Simulation summary

VZn$_{6}$ (space group R$\bar{3}$) by r²SCAN+rVV10 -> mass density 7.41 g/cm³, energy above the lowest-energy combination of other phases 94 meV per atom, cohesion energy 2.11 eV atom⁻¹, N(E$_{F}$) 0.27 per eV per atom
Ti$_{2}$V$_{2}$Ru (space group I4/mmm) by r2SCAN -> mass density 6.70 g/cm³, energy above the lowest-energy combination of other phases -7 meV per atom, cohesion energy 5.36 eV atom⁻¹, N(E$_{F}$) 0.65 per eV per atom
CaPd$_{2}$P$_{2}$ (space group I4/mmm) by r2SCAN -> mass density 6.27 g/cm³, energy above the lowest-energy combination of other phases -2 meV per atom, cohesion energy 4.34 eV atom⁻¹, N(E$_{F}$) 0.35 per eV per atom
Rb3SrNb4(PO4)8 (space group C2/m) by HSE06 -> mass density 3.20 g/cm³, energy above the lowest-energy combination of other phases 11 meV per atom
Hf$_{24}$Zr$_{8}$N (space group C2), no spin by r2SCAN -> mass density 11.46 g/cm³, cohesion energy 6.27 eV atom⁻¹, N(E$_{F}$) 0.594 per eV per atom
Zn2TeS (space group I-42d) by r2SCAN -> mass density 5.09 g/cm³, energy above the lowest-energy combination of other phases 39 meV per atom, cohesion energy 2.78 eV atom⁻¹
Y$_{5}$W$_{2}$O$_{12}$ (space group C2/m) by r2SCAN -> mass density 6.64 g/cm³, energy above the lowest-energy combination of other phases 15 meV per atom, cohesion energy 7.09 eV atom⁻¹
LaAuZnAs2 (space group P3m1) by r2SCAN -> mass density 8.03 g/cm³, energy above the lowest-energy combination of other phases 42 meV per atom, cohesion energy 3.73 eV atom⁻¹, N(E$_{F}$) 0.03 per eV per atom
spinel manganese chromite by r²SCAN+U -> mass density 4.91 g/cm³, energy above the lowest-energy combination of other phases -46 meV per atom; vs experiment: density 4870 kg/m³
Y3CoO6 (space group Cmc21) by r²SCAN+U -> mass density 5.28 g/cm³, energy above the lowest-energy combination of other phases 28 meV per atom
Ta$_{11}$Al$_{4}$ (space group P2/m) by r2SCAN -> mass density 13.42 g/cm³, energy above the lowest-energy combination of other phases 26 meV per atom, cohesion energy 7.01 eV atom⁻¹, N(E$_{F}$) 0.64 per eV per atom
MgHgSi$_{2}$P$_{4}$ (space group I$\bar{4}$) by r²SCAN+rVV10 -> mass density 4.05 g/cm³, energy above the lowest-energy combination of other phases -2 meV per atom, cohesion energy 3.63 eV atom⁻¹
Cu$_{16}$Cd$_{8}$ZrSn$_{7}$Te$_{32}$ (space group I$\bar{4}$2m) by r²SCAN+rVV10 -> mass density 6.03 g/cm³, energy above the lowest-energy combination of other phases 33 meV per atom, cohesion energy 3.16 eV atom⁻¹
chalcopyrite copper aluminum ditelluride by PBEsol -> mass density 5.35 g/cm³, energy above the lowest-energy combination of other phases -28 meV per atom; vs experiment: density 5.47 g/cm³ (chalcopyrite, 298 K)
Pd$_{2}$Au$_{7}$ (space group P$\bar{3}$1m) by r2SCAN -> mass density 17.37 g/cm³, energy above the lowest-energy combination of other phases 21 meV per atom, cohesion energy 3.64 eV atom⁻¹, N(E$_{F}$) 0.31 per eV per atom
RbSn$_{3}$As$_{3}$ (space group Pnma) by r²SCAN+rVV10 -> mass density 5.28 g/cm³, energy above the lowest-energy combination of other phases -46 meV per atom, cohesion energy 3.25 eV atom⁻¹
Sr$_{23}$BeHf$_{4}$O$_{32}$ (space group Cm) by PBEsol -> mass density 5.32 g/cm³, energy above the lowest-energy combination of other phases 47 meV per atom
Sr$_{3}$PaO$_{6}$ (space group R$\bar{3}$) by r2SCAN -> mass density 5.46 g/cm³, energy above the lowest-energy combination of other phases 57 meV per atom, cohesion energy 6.06 eV atom⁻¹, N(E$_{F}$) 0.44 per eV per atom
Co$_{3}$Ru$_{4}$ (space group R$\bar{3}$m) by r2SCAN -> mass density 10.40 g/cm³, energy above the lowest-energy combination of other phases 328 meV per atom, cohesion energy 5.30 eV atom⁻¹, N(E$_{F}$) 0.93 per eV per atom
Y$_{5}$Sb$_{4}$S (space group I4/m) by r2SCAN -> mass density 5.67 g/cm³, energy above the lowest-energy combination of other phases 22 meV per atom, cohesion energy 4.92 eV atom⁻¹, N(E$_{F}$) 0.21 per eV per atom
inverse spinel nickel ferrite (space group Imma) by r²SCAN+U+rVV10 -> mass density 5.38 g/cm³, energy above the lowest-energy combination of other phases -21 meV per atom; vs experiment: NiFe2O4 (spinel, Fd-3m): density 5.38 g/cm³ (298 K)
Al$_{5}$O$_{7}$(OH) (space group P6$_{3}$mc) by r2SCAN -> mass density 3.71 g/cm³, energy above the lowest-energy combination of other phases 6 meV per atom, cohesion energy 6.14 eV atom⁻¹; vs experiment: density 3720 kg/m³, or 3.72 g/cm³ (tohdite, 298 K)
MnFe$_{5}$Co$_{6}$ (space group Immm) by r2SCAN -> mass density 8.27 g/cm³, energy above the lowest-energy combination of other phases -5 meV per atom, cohesion energy 4.81 eV atom⁻¹, N(E$_{F}$) 0.18 per eV per atom
Bi4P3Te (space group Pm) by r²SCAN+rVV10 -> mass density 7.89 g/cm³, energy above the lowest-energy combination of other phases 133 meV per atom, cohesion energy 2.83 eV atom⁻¹, N(E$_{F}$) 0.35 per eV per atom